crystal	space group	system	functional	remark	result
gaseous MoOF2	-	name: difluorooxomolybdenum	ωB97M-V without VV10//ωB97X-D3(BJ)	not checked against measurements	α_iso (static, electronic) 5.75 Å^3
alpha-quartz silica	P3221	interstitial H atom, spin-1/2 center with charge 0 and roughly C2 symmetry	PBEsol on HSE06 geometries	this charge is never the stable one	total spin population on the H atoms 0.79 electrons; total spin population on the O atoms 0.20 electrons; total spin population on the Si atoms 0.01 electrons
otherwise clean Ge(001)-2×1 at ε∥ = +1.5%	-	reaction SiH2* → SiH* + H* (decomposition of an adsorbed fragment; the group's H moves to a surface Ge atom that is two bonds from its site) bridging the two atoms of one dimer (Ge and Ge), 2.64 nm² slab cell	transition-state theory on RPBE//r²SCAN+rVV10	r2SCAN+rVV10 missed its lab check on barriers	log10 of the rate coefficient for crossing the barrier, in s⁻¹, at 300 °C 2.4; log10 of the rate coefficient for crossing the barrier, in s⁻¹, at 400 °C 4.0; log10 of the rate coefficient for crossing the barrier, in s⁻¹, at 500 °C 5.2
the aqueous cleavage of the Si-H bond of Si(OSiH3)(SiH3)(OH)-H (a cluster model of silicon with oxygen) by OH⁻	-	3 further explicit waters, etchant at 1 mol/L, associative path	ωB97M-V/C-PCM//B3LYP-D4	this method missed its lab check; in ωB97M-V/SMD it lies below a neighboring minimum, so is no barrier from that side	free energy of the H-transfer transition state TS3 relative to the isolated reactants at 25 °C 2.6 kJ/mol
TiN(111) with a monolayer of O occupying the next N sites and an H:O ratio of 1:3 in that layer, versus amorphous HfO2 with 6.7 OH per nm²	-	initial uptake of tetrakis(dimethylamido)hafnium after the inhibitor acetylacetone (enol) (100 Pa; a full layer wherever it stays), precursor partial pressure 10 Pa	transition-state theory on rev-vdW-DF2//r²SCAN+rVV10 (no better than guessing on published processes)	this method missed its lab check on sticking probabilities; first steps on ideal surfaces, not a film's selectivity; one patch of a glass that a learned potential made; the limits are for a further step that takes 1 s or no time; this approach missed its lab check on selectivity; uptake on HfO2 may be too low; uptake on oxidised TiN is rough	lower limit of the base-10 logarithm of the rate of uptake on oxidised TiN relative to that on HfO2 at 150 °C 17.6; lower limit of the base-10 logarithm of the rate of uptake on oxidised TiN relative to that on HfO2 at 250 °C 16.2; upper end of the estimated range of log10 of the oxidized TiN to HfO2 uptake rate ratio at 150 °C 23.8; upper end of the estimated range of log10 of the oxidized TiN to HfO2 uptake rate ratio at 250 °C 24.0
bare TiN(100)	-	MoO2Cl2 adsorbed on a full inhibitor layer of 1,3-dimethylimidazol-2-ylidene (bound by IMe → C5H7N2* + ½ H2; 3.4 per nm²), 1.78 nm² cell	optB88-vdW//r²SCAN+rVV10	not checked against measurements; its electronic state is in doubt	molecular E_ads, negative for exothermic adsorption -3.22 eV
AlN (aluminum nitride)	-	Se dopant on a N site	DD-RSH-CAM	a less sure level; may be too shallow; this method missed its lab check	(1+/0) thermodynamic transition level above the valence band edge 5.86 eV; (1+/0) thermodynamic transition level below the conduction band edge 0.54 eV
a 5-atom Pt cluster on Al(111)	-	lowest form found, unreacted with the surface	RPBE	the same calculation in r2SCAN+rVV10 missed its lab check; a larger cell may hold a lower, longer shape; rests on an intact structure that is metastable against reacting with the surface	island binding energy per atom with respect to well-separated adatoms (> 0 if bound) 0.00 eV; E_form per atom (vs. bulk metal) -0.81 eV; Eb/n relative to isolated gas-phase atoms (positive = bound) 5.64 eV; dissociation energy into adsorbed 3-atom and 2-atom clusters -0.21 eV
Zr-doped BaTiO3 perovskite (6 Zr replacing Ti per 8 f.u.)	-	one quasi-random cell, stress-free, space group Cmc21, pseudocubic axes a ≤ b ≤ c	DFT (LDA)	not checked against measurements; the cell is polar, so this may be a frozen ferroelectric's response; includes local shifts around the defects	polarization P from ionic displacements and formal charges 7.6 μC cm⁻²
elementary step H2* → 2H* on Ru(0001) in the presence of 5.9 C2H5* per nm²	-	simulation cell of 1.02 nm² in the surface plane	harmonic transition-state theory on r²SCAN+rVV10//rev-vdW-DF2	the same calculation in rev-vdW-DF2 missed its lab check on clean surfaces' barriers; getting through the layer probably has a higher barrier; no saddle, as the path falls straight to the products	common logarithm of the rate constant of the back reaction in s⁻¹ per site, at 300 °C and unit coverages 4.3; log10(sr) at 300 °C, with sr the reactive sticking coefficient without blocking by the layer 0.0
t-Hf0.5Zr0.5O2:La (P42/nmc) with 6.25% La on the cation sublattice and 1.56% charge-compensating V_O on the O sublattice	-	epitaxially strained to the (001) plane of the polar phase at -1% biaxial strain, in its own lowest-energy orientation, single Hf15Zr15La2O63 SQS	DFT (PBEsol)	not checked against measurements	pseudocubic lattice parameter, shortest axis 5.010 angstrom; intermediate pseudocubic lattice parameter 5.123 angstrom; pseudocubic long-axis length 5.219 angstrom
monoclinic HfZrO4 (HZO)	Pc	Al–Al complex (Al_Hf–Al_Hf), polar orthorhombic phase, Hf and Zr in alternate (001) planes, charge -2, atom: O with 1 Al at 1.85 Å and 2 Zr at 2.01 to 2.15 Å, 1.9 Å from the defect	r²SCAN ΔSCF	such values missed their lab check	O 1s binding energy shift with respect to the corresponding site in the pristine bulk -1.11 eV; O 1s core-level shift with respect to the site-averaged pristine bulk value -0.88 eV; initial-state component of the oxygen 1s XPS chemical shift, referenced to the same crystallographic site in the defect-free host -1.22 eV; final-state term of the O 1s CLS (referenced to the equivalent site in the defect-free bulk) 0.11 eV
neutral He atom interacting with a neutral La atom in vacuum	-	lowest state found, referenced to the free atoms	scalar-relativistic PBE0	not checked against measurements	interatomic potential at 0.1 Å 7564.3 eV; interatomic potential at 0.125 Å 5244.2 eV; interatomic potential at 0.15 Å 3844.3 eV; interatomic potential at 0.2 Å 2280.8 eV; interatomic potential at 0.25 Å 1446.7 eV; interatomic potential at 0.3 Å 962.3 eV
interstitially incorporated Ir in amorphous Ni50Zr50	-	initially placed in the largest voids and relaxed, averaged over sites	DFT (r2SCAN)	this method missed its lab check; a learned potential made the glass; single hops understate the barrier to diffusion	migration barrier of the lowest-energy single hop, relative to its starting site 0.93 eV
the gas-phase insertion AlF3 + SiCl2 → Al(SiCl2F)F2	-	-	ωB97X-D3(BJ)	-	interatomic distance of the former Al–F bond in the product 3.35 angstrom; MBO of the broken Al–F bond in the product 0.02; Al-Si distance in the product (new bond) 2.42 angstrom; Mayer bond order of the new Al-Si bond in the product 0.90; Si-F distance in the product (new bond) 1.59 angstrom; Mayer bond order of the new Si-F bond in the product 1.15
adsorbed CH2CCH on the Si-terminated (011) facet of PtSi (axes chosen so that b < a < c)	-	-	r²SCAN+rVV10//rev-vdW-DF2	the same calculation in rev-vdW-DF2 missed its lab check	reaction energy of formation from gaseous CH4 and gaseous H2 3.86 eV
amorphous indium gallium zinc oxide with an atomic ratio of In:Ga:Zn = 3:1:2	-	In atom (bonded to 5 O; 2.73 Å from the defect) at an O vacancy (charge +2; the missing O was bonded to 3 In; nearest metals In at 2.1 Å, In at 2.2 Å, In at 2.6 Å, In at 2.7 Å and Zn at 3.6 Å)	DFT (r2SCAN)	not checked against measurements; a learned potential made the glass; without the cell's charged background, about 0.2 eV higher per unit of positive charge; with the core hole its sign may differ	ΔEB(In 1s, initial state) with respect to the pristine-film In average -0.05 eV; initial-state In 1s core-level binding energy shift relative to the same atom in the defect-free structure 0.10 eV
tetragonal V3B2	P4/mbm	-	TASK	not checked against measurements	areal ballistic conductance for transport normal to the (001) plane 0.691 ×10¹⁵ S/m²; areal ballistic conductance for transport normal to the (100) plane 0.488 ×10¹⁵ S/m²; areal ballistic conductance for transport normal to the (110) plane 0.477 ×10¹⁵ S/m²; areal ballistic conductance for transport normal to the (101) plane 0.630 ×10¹⁵ S/m²; areal ballistic conductance for transport normal to the (111) plane 0.591 ×10¹⁵ S/m²; direction-averaged specific Sharvin conductance 0.539 ×10¹⁵ S/m²
the product complex of the gas-phase ligand exchange InCl3 + BH3 → InHCl2 + BH2Cl	-	singlet	ωB97M-V//ωB97X-D3(BJ)	not checked against measurements	298 K enthalpy referenced to the isolated reactants -80.0 kJ/mol
InN	P63mc	Ga on In's site at the inversion domain boundary of the type IDB* on (10-10), charge 0	HSE06 on r²SCAN geometries	not checked against measurements	segregation energy at the site closest to the fault plane (negative = bound) -0.044 eV; segregation energy at the lowest-energy site near the fault (negative = bound) -0.075 eV
amorphous In-Zn-O with In:Zn = 1:5	-	Zn atom (bonded to 4 O; 3.90 Å from the defect) at an O vacancy holding two H (charge 0; as two H on metals; the missing O was bonded to 1 In and 3 Zn; nearest metals Zn at 2.0 Å, Zn at 2.1 Å, In at 2.4 Å, Zn at 2.6 Å and Zn at 2.6 Å)	LAK on r²SCAN geometries	such values missed their lab check; a learned potential made the glass	⁶⁷Zn NMR quadrupolar coupling parameter C_Q 19.0 MHz
amorphous InGaZnO4	-	Ga atom (bonded to 4 O; 2.67 Å from the defect) at an O vacancy holding two H (charge +2; as one H on metal and a hydroxyl; the missing O was bonded to 3 In and 1 Zn; nearest metals In at 2.0 Å, In at 2.3 Å, In at 2.4 Å, Zn at 2.4 Å and Zn at 3.0 Å)	LAK on r²SCAN geometries	such values missed their lab check; a learned potential made the glass	⁷¹Ga C_Q 18.7 MHz
SiMe3(NHSiMe3) adsorbed on bare monoclinic ZrO2(-111)	-	intact molecule, surface coverage 0.75 nm^-2	r²SCAN+rVV10	at best metastable, as a reacted form is lower in r2SCAN+rVV10	net Bader charge of the adsorbate 0.05 e; vacuum level shift ΔE_vac due to adsorption -0.76 eV
S substituting for Co at the coincidence interface of B20 CoSi(001) with Ta-terminated WC-type TaN(0001)	-	solute at its lowest-energy site, one per 1.54 nm², with TaN strained -0.5% and -1.5% to fit a 8:21 surface-cell match at 0° rotation	DFT (r2SCAN)	an idealized interface, with no sites tried inside the TaN; the host has moments that may be an artifact; the interface was relaxed in a higher electronic state	shortest S–Co interatomic distance involving the solute 2.12 angstrom; shortest S–Si interatomic distance involving the solute 2.19 angstrom; shortest S–Ta interatomic distance involving the solute 2.32 angstrom; Bader charge of the S solute -1.42 e; V_Voronoi of the S solute 12.9 Å^3